Computed values

CaIn2P2 (P63/mmc) | r2SCAN+rVV10 | bulk modulus B: 62 GPa
Sc2GeTe4 (R-3m) | DFT (r2SCAN) | bulk modulus B: 25 GPa
Cs2PdAs2 (Cmcm) | r2SCAN+rVV10 | bulk modulus B: 23 GPa
BiRhO3 (Pnma) | r2SCAN+rVV10 | bulk modulus B: 200 GPa
HfPt8 (I4/mmm) | r2SCAN+rVV10 | bulk modulus B: 271 GPa
Ti5GeSi2 (I4/mcm) | DFT (r2SCAN) | bulk modulus B: 138 GPa
GdCo3B2 (P6/mmm) | DFT (r2SCAN) | bulk modulus B: 203 GPa
Pb3TiO5 (P21) | r2SCAN+rVV10 | bulk modulus B: 31 GPa
Pd3Ag6Au2 (P-1) | DFT (r2SCAN) | bulk modulus B: 132 GPa
InBi (Fm-3m) | r2SCAN+rVV10 | bulk modulus B: 51 GPa
SrCu3Mn4O12 (Im-3) | r2SCAN+U | bulk modulus B: 213 GPa
Cu2Ga2TeS3 (C2) | r2SCAN+rVV10 | bulk modulus B: 79 GPa
Y2Al (Pnma) | DFT (r2SCAN) | bulk modulus B: 57 GPa
Ag2HgSnTe4 (I-42m) | r2SCAN+rVV10 | bulk modulus B: 44 GPa
MgP2 (Pna21) | r2SCAN+rVV10 | bulk modulus B: 60 GPa
Sr2GaGeN (P21/m) | DFT (r2SCAN) | bulk modulus B: 53 GPa